First-principles data

Si–Si bond rupture in aqueous medium with HF2⁻ as the etching species (silicon represented by the cluster Si(SiH3)2(OH)–SiH3), 3 further explicit waters, etchant at 1 mol/L, associative path by ωB97M-V/C-PCM//B3LYP-D4 (remark: this method missed its lab check) => Gibbs free energy of association of the separated reactants into the reactant complex at 25 °C 21.3 kJ/mol, ΔG‡(TS1) vs. separated reactants (Si–F formation, 25 °C) 52.6 kJ/mol, relative Gibbs energy of intermediate 1 (adduct, 25 °C, separated reactants = 0) 41.5 kJ/mol, Gibbs free energy change at 25 °C from the separated reactants to the second intermediate, with the bond broken and a new group bonded to the central atom 61.2 kJ/mol, free energy at 25 °C of the third activated complex (2 hydrogen transfers) with the separated reactants taken as zero 67.9 kJ/mol, product-complex free energy at 25 °C, referenced to the free reactants -91.7 kJ/mol
CHCCCH adsorbed on the Mo(321) surface by r2SCAN+rVV10//rev-vdW-DF2 (remark: the same calculation in rev-vdW-DF2 missed its lab check on binding energies) => free energy of adsorption with harmonic vibrational contributions at 200 °C and 10 Pa -4.85 eV, free energy of adsorption with harmonic vibrational contributions at 300 °C and 10 Pa -4.56 eV, free energy of adsorption with harmonic vibrational contributions at 400 °C and 10 Pa -4.28 eV
bare Ru(0001), C atom (in C10H9Ru; bonded to H, 2 C and Ru; one of 7 alike) of reacted RuCp2 (split into C10H9Ru (on Ru) and H (on Ru)), coverage 0.99 per nm² by r2SCAN ΔSCF on r2SCAN+rVV10 geometries (remark: not checked against measurements; other products may be lower) => C 1s core-level shift (CLS) referenced to C with one H, 2 C and one Ru as neighbors in the free ruthenocene molecule, with the adsorbate-free substrate's work function added -0.73 eV, initial-state part of the C 1s shift (relative to C bonded to H, 2 C and Ru in gaseous RuCp2, after adding the adsorbate-free surface's work function) 1.72 eV, final-state (screening) part of the C 1s shift (relative to C bonded to H, 2 C and Ru in gaseous RuCp2, after adding the adsorbate-free surface's work function) -2.45 eV
amorphous Al2O3 with 7.2 OH/nm², reaction C3H7Cl2Si* + H2 → C3H8Cl2Si + H* at a full inhibitor layer of trichloro(propyl)silane (bound by Si(nPr)Cl3 + H* → SiC3H7Cl2* + HCl; 2.7 per nm²), 1.11 nm² cell by ωB97M-V//r2SCAN+rVV10 (remark: r2SCAN+rVV10 missed its lab check on layers' densities and losses; a higher saddle may lie on the way; one patch of a glass that a learned potential made; other bonds change too; the slab has a lower form) => barrier height measured from the adsorbed state 2.19 eV, ΔE_TS (vs. separated reactants) 2.04 eV
amorphous In-Ga-Zn oxide (In:Ga:Zn = 1:1:4), Zn atom (bonded to 4 O; 3.62 Å from the defect) at an O vacancy holding one H (charge +1; as H on metal; the missing O was bonded to 4 Zn; nearest metals Zn at 2.0 Å, Zn at 2.0 Å, Zn at 2.0 Å, Zn at 3.0 Å and Zn at 3.4 Å) by DFT (r2SCAN) (remark: not checked against measurements; a learned potential made the glass; without the cell's charged background, about 0.2 eV higher per unit of positive charge; with the core hole its sign may differ) => Zn 1s binding energy shift in the initial-state approximation, relative to the Zn mean in the pristine film -0.17 eV, initial-state Zn 1s core-level binding energy shift relative to the same atom in the defect-free structure 0.03 eV
wurtzite Al0.83Sc0.17N alloyed with Lu at 8.33% of the cation sites, stress-free, one quasi-random Al36Sc8Lu4N48 cell, lowest unconstrained path found for polarization reversal in 48 formula units by HSE06 on r2SCAN+rVV10 geometries (remark: not checked against measurements) => transition-state energy for polarization switching, relative to the initial polar state 62.2 meV per formula unit
reaction Y(OH)3(g) + e⁻ → Y(OH)2(g) + OH⁻(g) by CCSD(T)//ωB97X-D3(BJ) (remark: not checked against measurements) => 0 K thermochemical threshold energy 3.57 eV
isolated Mo adatom on W(110) with 25% Pd in the top layer by DFT (PBEsol) (remark: the same calculation in r2SCAN+rVV10 missed its lab check on metal adatoms; the added element's arrangement is assumed) => E_ads (vs. isolated atom, negative = bound) -6.141 eV
Cl–Si bond cleavage in SiCl* to form Cl* and Si* on Ni-terminated δ-Ni2Si(100) (axis convention b < a < c) by r2SCAN+rVV10//rev-vdW-DF2 (remark: not checked against measurements; the surface itself rearranges) => energy of reaction with all species adsorbed separately -0.26 eV
single C-for-Si substitution 4.4 Å under the mixed Co–Si termination of CoSi(100) by rev-vdW-DF2 => signed vertical distance of C above the clean slab's top atoms -4.49 Å, shift of C from its lattice site 0.25 Å, C–Co nearest-neighbour distance 2.00 Å, Bader charge on C -0.67 e, maximal displacement magnitude among host atoms 0.51 Å
Zr [P63/mmc], slip by 1/3[-12-10] on the (10-10) plane, under 3% compressive strain along the plane's normal, counting the work against that constant stress by RPBE on r2SCAN geometries (remark: not checked against measurements) => unstable stacking energy, atoms relaxed only perpendicular to the fault plane 304 mJ/m²
diamond cubic Si [Fd-3m], Rh_Si, with the pure elements as reservoirs by hybrid DFT (HSE06) (remark: a hybrid suits this metal reservoir poorly; not checked against measurements) => defect formation energy at mid-gap 0.49 eV, equilibrium charge state for a mid-gap Fermi level 0.00 e, formation energy E_f of the defect with charge +1 for a Fermi level at the top of the valence band -0.04 eV, formation energy E_f of the defect with charge 0 for a Fermi level at the top of the valence band 0.49 eV
D019 MoRh3 [P63/mmc], (11-20) top surface, current in that plane and perpendicular to [0001], single crystal with fully diffuse surfaces by r2SCAN + a Boltzmann size-effect model (remark: not checked against measurements; its bulk resistivity comes from a calculation that missed its lab check) => 295 K resistivity of a square nanowire, 5 nm × 5 nm cross-section 38.1 uOhm cm, 295 K resistivity of a square nanowire, 10 nm × 10 nm cross-section 29.3 uOhm cm, 295 K resistivity of a square nanowire, 20 nm × 20 nm cross-section 24.5 uOhm cm
Si3N4 on the polar faces of GaN, N atom (bonded to 1 H at 1.02 Å and 2 Si at 1.74 to 1.75 Å; 2.1 Å from the defect's centre; 2.0 Å into the amorphous Si3N4 from the interface at the Ga face (0001) of GaN) at an N vacancy (charge +1; 3.7 Å into the amorphous Si3N4 from the interface at the Ga face (0001) of GaN) in a stack by r2SCAN ΔSCF on HSE06 geometries (remark: atoms' shifts narrowly missed their lab check; one small model of the interface; includes a wider rearrangement of the stack) => defect-induced shift in the N 1s binding energy of the same atom -0.60 eV
a-HfO2/a-Al2O3 stack, O atom (bonded to 2 Al at 1.85 to 2.04 Å and 1 Hf at 2.19 Å; 2.3 Å from the defect's centre; 1.2 Å into the amorphous Al2O3 from the interface) at an O vacancy (charge +2; 0.5 Å into the amorphous Al2O3 from the interface) in a stack by HSE06 ΔSCF (remark: atoms' shifts narrowly missed their lab check; one small model of the interface; includes a wider rearrangement of the stack; the band offset between the layers probably has the wrong sign) => core-level shift (CLS) of O 1s from its mean binding energy inside the pristine (defect-free) amorphous HfO2 1.85 eV
diamond-cubic Ge [Fd-3m], C_Ge-F_i, at the measured lattice, charge +1, atom: C with 4 Ge at 2.03 to 2.11 Å, part of the defect by DFT (r2SCAN) => ground-state Bader charge of C -1.18 e
single Zr atom adsorbed on unsupported monolayer h-BN with an O-substituted B vacancy (3 rim sites occupied by O), where it lands, in a periodic sheet of 71 atoms by HSE06+rVV10 on r2SCAN+rVV10 geometries => E_HOMO vs. vacuum level on the side with the atom -3.02 eV, bottom empty electronic level, measured from the vacuum level on the side where the atom sits -1.98 eV
amorphous Ga-Zn oxide (Ga:Zn = 1:5), O atom (of a hydroxyl; neighbours Zn at 1.94 Å (which has 4 O), Zn at 2.05 Å (4 O), Zn at 2.07 Å (4 O); H at 1.003 Å; 1.0 Å from the defect) at interstitial H (charge +1; as a hydroxyl; nearest metals Zn at 2.4 Å, Zn at 2.4 Å, Zn at 2.6 Å, Zn at 2.8 Å and Zn at 2.8 Å) by LAK on r2SCAN geometries (remark: such values missed their lab check; a learned potential made the glass; includes a lasting rearrangement of the glass) => ¹⁷O quadrupolar coupling constant C_Q -4.61 MHz, quadrupolar asymmetry parameter η_Q 0.52
amorphous In-Ga-Zn oxide (In:Ga:Zn = 2:3:1), In atom (neighbours O at 2.10, 2.11, 2.13, 2.15, 2.26 and 2.29 Å; nearest metal Zn at 2.81 Å; 4.74 Å from the defect) at an O vacancy (charge +1; the missing O was bonded to 1 In, 1 Ga and 2 Zn; nearest metals Zn at 1.9 Å, Zn at 1.9 Å, Ga at 2.0 Å, In at 2.4 Å and In at 3.3 Å) by HSE06 on r2SCAN geometries (remark: not checked against measurements; a learned potential made the glass; the structure isn't a minimum in HSE06; this method's Ga and In couplings were 30 to 70% too small in two measured radicals; the isotropic part lacks core polarization; this form is never the stable one in HSE06) => isotropic part of the ¹¹⁵In hyperfine tensor 52.9 MHz, smallest-magnitude eigenvalue of the In-115 hyperfine matrix 50.8 MHz, intermediate-magnitude principal value of the ¹¹⁵In hyperfine tensor 51.0 MHz, strongest principal hyperfine coupling to the indium-115 nucleus 56.9 MHz
Cu_4 cluster on low-cristobalite SiO2(101) with 4.9 single silanol groups per square nanometre, lowest form found, unreacted with the surface by DFT (PBEsol) (remark: the same calculation in r2SCAN+rVV10 missed its lab check; the flat form isn't level) => E_b/n relative to isolated adatoms (positive = attractive) 1.50 eV, energy per atom relative to the bulk metal 1.97 eV, cluster binding energy per atom with respect to atoms in vacuum (> 0 if bound) 2.11 eV, E_2 + E_2 − E_N (adsorbed clusters, N the total number of atoms) 0.99 eV
defect complex V_O + 2 H near the heterointerface of an amorphous SiO2 film on amorphous InGaZnO4, 6.4 Å into the amorphous InGaZnO4 from interface 1 by HISS (remark: one site in one model; a metastable level in HSE06; the passivant doesn't stay bonded at the defect; an unsure charge correction; its depth differs with its charge; the same calculation in HSE06 missed its lab check) => ε(+3/+2) − E_VBM, a-InGaZnO4 1.91 eV
process e⁻ + Co(CO)2(NO)(N2) → Co(CO)2(NO)⁻ + N2 (DEA, gas phase) by B2GP-PLYP-D3(BJ)//ωB97X-D3(BJ) (remark: not checked against measurements) => 0 K thermochemical threshold energy -0.99 eV
cyclo[CH2CHCHCHCHCHCHCH]* → cyclo[CHCHCHCHCHCHCHCH]* + H* on Cu(111) by r2SCAN+rVV10//rev-vdW-DF2 (remark: not checked against measurements) => energy of reaction with all species adsorbed separately -0.29 eV
4-layer stack of BN in Ab Ca Bc Cb stacking, sites lettered from the bottom, anions in capitals by DFT (LDA) (remark: not checked against measurements) => VBM energy with the top-side vacuum level set to zero -6.134 eV, E_C − E_vac,top -2.089 eV